trigonal BaYPt₂P₂ (P-3m1, trigonal), (11-20) slab, d_slab = 8.2 Å
functional: r2SCAN meta-GGA
remark: doubtful
electronic density of states near the Fermi level (within about 0.2 eV): 0.667 states/eV per atom

Mg₂Zr₂Zn, (001) slab, approximately 10 Å thick, indexed in the ordered unit cell, with In on the outermost Mg sites
functional: GGA-PBEsol
electronic density of states near the Fermi level (within about 0.2 eV): 1.126 states/eV per atom

RuIr2Cu2Al4 (I-4m2), (100) surface, 8.1 Å film
functional: optB88-vdW
electronic density of states near the Fermi level (within about 0.2 eV): 0.580 states/eV per atom

trigonal CrTiHfN₃ (P3m1, trigonal), (11-20) slab, d_slab = 4.6 Å
functional: HSE06 hybrid DFT
remark: not the ground state; doubtful: the cells may be in different spin or electronic states, so their differences needn't come from the stated change
electronic density of states near the Fermi level (within about 0.2 eV): 0.129 states/eV per atom
spin polarisation near the Fermi level: 37.74 %